Compound  Symmetry  System  Method  Remark  Result
Hf3C2N  P-3m1  -  MS-B86bl  -  volume 12.2 Å³/atom
Au2MgSiSe2Te2  C2  -  DFT (PBEsol)  -  lowest optical phonon at the zone centre (negative if imaginary) 37.86 cm⁻¹; mean electronic relative permittivity 10.89; long-wavelength refractive index (mean over directions) 3.301
Nb3CrC4  Pm-3m  biaxially strained by +1% in the (001) plane  PET-OMat-S (machine-learned potential)  -  energy relative to the unstrained cell 4.195 meV/atom; mean in-plane stress, positive in tension 5.965 GPa
BFCl2  Cmcm  -  DFT-LDA  -  computed smallest direct gap 5.225 eV
SrPbAlNbO6  F-43m  -  LAK  doubtful: the cell and its end members may not have kept one structure  energy of mixing from Sr2AlNbO6 and Pb2AlNbO6 in the Fm-3m structure -0.032 meV/atom
W2N  R-3m  at 8 GPa  HSE06 hybrid DFT  -  lowest optical phonon at the zone centre (negative if imaginary) 101.5 cm⁻¹
CaZn3Al  I4mm  at 2 GPa  r2SCAN+D3(BJ)+SOC  -  volume 18.1 Å³/atom
ordered CuSn0.5Ge0.5P2  I-4  -  r2SCAN meta-GGA  -  energy of formation -0.06 eV/atom